Simulation summary

| Formula | Space group | Method | Magnetic moment per atom [Bohr magnetons per atom] |
|---|---|---|---|
| Sc-Ni-In compound Sc2Ni2In | No. 65 | r²SCAN | 0.00 |